{"formula": "B1 Ga4 P4 Sb1", "sg": "No. 160", "case": "at 12 GPa", "xc": "DFT-r2SCAN", "DOS within ~0.2 eV of E_F [states/eV per atom]": 0.103}
{"formula": "Ag1 Cu7", "sg": "No. 123", "xc": "DFT (LDA)", "DOS within ~0.2 eV of E_F [states/eV per atom]": 0.296}
{"formula": "hexagonal dinickel silicide", "xc": "DFT (LDA)", "DOS within ~0.2 eV of E_F [states/eV per atom]": 0.543}
{"formula": "Al2 La1 Si2", "sg": "No. 164", "case": "with the lattice vectors of MgAl₂Si₂", "xc": "sX-LDA", "DOS within ~0.2 eV of E_F [states/eV per atom]": 0.326}
{"formula": "La4Ni2Zn2BC", "sg": "I4/mmm", "xc": "DFT-r2SCAN", "DOS within ~0.2 eV of E_F [states/eV per atom]": 0.716}
{"formula": "C1 O3 Zr4", "sg": "No. 10", "case": "with the lattice vectors of Zr₄CN₃", "xc": "DFT (LDA)", "DOS within ~0.2 eV of E_F [states/eV per atom]": 0.381}
{"formula": "Co1 Ge3 La1", "sg": "No. 107", "xc": "r2SCAN+rVV10", "DOS within ~0.2 eV of E_F [states/eV per atom]": 0.351}
{"formula": "C3 Ti2 W1", "sg": "No. 8", "xc": "DFT-r2SCAN", "DOS within ~0.2 eV of E_F [states/eV per atom]": 0.409, "direction-averaged Drude plasma frequency [eV]": 1.775, "directionally averaged resistivity–mean free path product [10⁻¹⁶ Ω m²]": 35.44}
{"formula": "Ca2Rh3Cd", "sg": "R-3m", "xc": "DFT-r2SCAN", "DOS within ~0.2 eV of E_F [states/eV per atom]": 0.805}
{"formula": "Y4AsSbBi2", "sg": "P2/m", "xc": "rev-vdW-DF2", "DOS within ~0.2 eV of E_F [states/eV per atom]": 0.150}
{"formula": "Pt1 Rh1", "sg": "No. 166", "xc": "HSE03", "DOS within ~0.2 eV of E_F [states/eV per atom]": 1.217, "Fermi velocity averaged over the Fermi surface [10⁵ m/s]": 5.466}
{"formula": "Ba2 F2 Nb2 O1 Se2", "sg": "No. 139", "xc": "DFT (LDA)", "remark": "doubtful", "DOS within ~0.2 eV of E_F [states/eV per atom]": 0.494}
{"formula": "Ge1 In1 Sb2", "sg": "No. 166", "case": "with the lattice vectors of InSnSb₂", "xc": "DFT-HSE06", "DOS within ~0.2 eV of E_F [states/eV per atom]": 0.520, "Fermi velocity averaged over the Fermi surface [10⁵ m/s]": 9.488}
{"formula": "ordered CaGa₀.₅Al₀.₅", "sg": "No. 63", "xc": "DFT-PBEsol", "DOS within ~0.2 eV of E_F [states/eV per atom]": 0.664, "shear modulus (VRH average) [GPa]": 30.36, "VRH Young's modulus [GPa]": 74.19, "Poisson's ratio ν_H in the Hill approximation": 0.222, "aggregate compressional wave velocity V_P [km/s]": 5.268, "transverse wave speed c_T in a polycrystalline solid [km/s]": 3.149}
{"formula": "Ni1 Pd1 Si2", "sg": "No. 26", "xc": "rev-vdW-DF2", "DOS within ~0.2 eV of E_F [states/eV per atom]": 0.254}
{"formula": "SrAuZnGa2", "sg": "I-4m2", "xc": "r2SCAN+SOC", "DOS within ~0.2 eV of E_F [states/eV per atom]": 0.401}
{"formula": "Cd4 Sb1 Sn1", "sg": "No. 123", "case": "with the lattice vectors of Mg₄SnSb", "xc": "DFT-PBEsol", "DOS within ~0.2 eV of E_F [states/eV per atom]": 0.372, "direction-averaged Drude plasma frequency [eV]": 5.385, "intraband plasma frequency ω_p (E ∥ ab) [eV]": 5.331, "bare c-axis plasma frequency ω_p,c [eV]": 5.489, "directionally averaged resistivity–mean free path product [10⁻¹⁶ Ω m²]": 15.71, "in-plane ρλ product [10⁻¹⁶ Ω m²]": 15.93}
{"formula": "Ag2 Ba1 P2", "sg": "No. 139", "case": "with the lattice vectors of BaCu₂P₂", "xc": "AM05", "DOS within ~0.2 eV of E_F [states/eV per atom]": 0.463}
{"formula": "Zr2RuIn", "sg": "P4/mmm", "xc": "DFT-r2SCAN", "DOS within ~0.2 eV of E_F [states/eV per atom]": 0.772, "Fermi velocity averaged over the Fermi surface [10⁵ m/s]": 2.866}
{"formula": "Mo1 Pd1 Zr2", "sg": "No. 123", "xc": "DFT-HSE06", "DOS within ~0.2 eV of E_F [states/eV per atom]": 0.532, "Fermi velocity averaged over the Fermi surface [10⁵ m/s]": 3.988}
{"formula": "C1 Ga1 Zr2", "sg": "No. 166", "xc": "r2SCAN+rVV10", "DOS within ~0.2 eV of E_F [states/eV per atom]": 0.306, "Fermi velocity averaged over the Fermi surface [10⁵ m/s]": 5.773, "ΔE relative to R3m [meV atom⁻¹]": -23.76}
{"formula": "Ca1 Cu1 La1 Pd1", "sg": "No. 38", "xc": "PBEsol+SOC", "DOS within ~0.2 eV of E_F [states/eV per atom]": 0.701, "Fermi velocity averaged over the Fermi surface [10⁵ m/s]": 3.769}
{"formula": "Au1 Pd1 Rh1 Zr1", "sg": "No. 47", "xc": "SOGGA", "DOS within ~0.2 eV of E_F [states/eV per atom]": 0.173, "Fermi velocity averaged over the Fermi surface [10⁵ m/s]": 3.872, "shear modulus (VRH average) [GPa]": 101.9, "VRH Young's modulus [GPa]": 263.7, "Poisson's ratio ν_H in the Hill approximation": 0.294, "aggregate compressional wave velocity V_P [km/s]": 5.162}
{"formula": "LaZn3Ga", "sg": "I4mm", "xc": "WC", "DOS within ~0.2 eV of E_F [states/eV per atom]": 0.409}